- intermetallic BaMgIn3 in I-4m2, no. 119: r²SCAN cell volume per atom 30 Å³ per atom
- intermetallic Ta3Mn in Cmmm, no. 65, in the unit cell of W3Mn: r²SCAN wavenumber of the lowest-lying optical phonon at the Brillouin zone centre (negative if imaginary) 89.37 cm^-1
- pyrochlore scandium disilicate, at 4 GPa: rigid-ion Morse (force field) wavenumber of the lowest-lying optical phonon at the Brillouin zone centre (negative if imaginary) -65.73 cm^-1
- ordered CdSe0.25Te0.75 in Pm, no. 6, (001) biaxial strain, ε = -1.5%: r²SCAN wavenumber of the lowest-lying optical phonon at the Brillouin zone centre (negative if imaginary) 26.04 cm^-1
- intermetallic Rh5Pt in Cmmm, no. 65: r²SCAN+rVV10 cell volume per atom 14 Å³ per atom
- ordered PbSe0.8Te0.2 in Immm, no. 71: PET-OMat-S (machine-learned potential) (remark: without LO-TO splitting) top zone-centre optical mode 136 cm^-1
- open-framework silicon (Si24) in Cmcm, no. 63, +2.25% shear, axes [010] and [001]: SevenNet-0 (machine-learned potential) E_strain 0.750 meV per atom, shear component of the stress tensor 0.485 GPa
- Zr2CS MAX phase in P63/mmc, +3% biaxial strain in the (10-10) plane: mBEEF DOS near E_F (about ±0.2 eV) 0.210 states/eV per atom